Simulation summary

At the PBE level, the layered hexagonal AlN(10-10) surface (5.7 Å thick film) shows a surface energy σ of 1.80 J m-2.
According to PET-MAD-S 1.6 (machine-learned potential), the (001) surface of scheelite-type PbWO4 (I41/a) (8.9 Å film) has a surface energy σ of 0.38 J m-2.
According to PBE, the (110) surface of EuSrO2 (P4/mmm) (10.3 Å film) has a surface energy σ of 0.49 J m-2.
At the PET-MAD-S 1.6 (machine-learned potential) level, the YPd2Sb2(1 0 0) surface (P4/nmm) (8.9 Å thick film) shows a surface energy σ of 0.68 J m-2.
According to r2SCAN, the (100) surface of Sc2Ni2Sn (P4/mbm) (3.5 Å film) (remark: doubtful: it includes the strain energy of another functional's geometry) has a surface energy σ of 1.56 J m-2.
At the revPBE+D3(BJ) level, the corundum-type In2O3(0001) surface (R-3c) (9.7 Å thick film) (remark: doubtful: it includes the strain energy of another functional's geometry) shows a surface energy σ of 1.53 J m-2.
At the PBE level, the orthorhombic ZnGeN2(0 1 0) surface (9.6 Å thick film) (remark: doubtful: it includes the strain energy of another functional's geometry) shows a surface energy σ of 1.60 J m-2.
According to PBEsol, the In2AlPSb2(0 1 0) surface (Imm2) (8.8 Å thick film) has a surface energy σ of 0.55 J m-2.
According to r2SCAN, the hexagonal MoP(11-20) surface (9.6 Å thick film) has a surface energy σ of 2.60 J m-2.
At the WC level, the NbS(11-20) surface (P-6m2) (6.5 Å thick film) (remark: doubtful: it includes the strain energy of another functional's geometry) shows a surface energy σ of 1.45 J m-2.
At the PBE level, the Zr2Ti2NbN5(0 1 0) surface (Immm) (6.6 Å thick film) (remark: doubtful: it includes the strain energy of another functional's geometry) shows a surface energy σ of 1.19 J m-2.
According to PBE, the CdZnSeTe(11-20) surface (R3m) (10.9 Å thick film) has a surface energy σ of 0.25 J m-2.
At the EAM (force field) level, the L10 PdPt(1 1 0) surface (9.7 Å thick film) shows a surface energy σ of 2.02 J m-2.
At the PBEsol level, the TiPdSi2(0 1 0) surface (P21/m) (7.0 Å thick film) shows a surface energy σ of 1.57 J m-2.
According to PBEsol, the (110) surface of ThSi2-type BaGe2 (I41/amd) (6.7 Å film) has a surface energy σ of 0.59 J m-2.
According to PBE, the Li2AgSn(1 1 0) surface (F-43m) (7.0 Å thick film) has a surface energy σ of 0.70 J m-2.
As measured, Al2O3 (phase not stated) has a mean surface energy of 0.905 J/m² (face). At the r2SCAN level, the theta-Al2O3(1 0 0) surface (17.4 Å thick film) (remark: doubtful: it includes the strain energy of another functional's geometry) shows a surface energy σ of 0.87 J m-2.
According to PET-OMAD-S (machine-learned potential), the Ti2NbN3(1 1 0) surface (I4/mmm) (4.3 Å thick film) has a surface energy σ of 1.17 J m-2.
At the PBE level, the c-BN(1 1 0) surface (7.7 Å thick film) shows a surface energy σ of 2.77 J m-2.
According to PBEsol+D3, the (010) surface of orthorhombic CsPbBr3 (Pnma) (4.7 Å film) has a surface energy σ of 0.27 J m-2.
According to PBE, the (010) surface of Sc2In2AlN5 (Imm2) (4.6 Å film) has a surface energy σ of 0.84 J m-2.
At the PET-OMat-S (machine-learned potential) level, the TiNbGe2(0 1 0) surface (Cmmm) (9.4 Å thick film) shows a surface energy σ of 0.90 J m-2.
According to r2SCAN+rVV10, the ZrNbN2(11-20) surface (P-6m2) (6.1 Å thick film) (remark: doubtful: it includes the strain energy of another functional's geometry) has a surface energy σ of 2.73 J m-2.
At the PBEsol level, the (10-10) surface of Sn2PbS3 (P-3m1) (10.8 Å film) (remark: doubtful: it includes the strain energy of another functional's geometry) shows a surface energy σ of 0.51 J m-2.